Calculated properties

Al in Fm-3m, randomly placed Hf atoms on Al sites, 12.0 per 100 lattice sites | DFT-PBEsol | shortest Hf–Hf distance 2.88 Å | smallest separation between any hafnium atom and its nearest aluminum neighbour 2.78 Å | shortest Al–Al distance 2.72 Å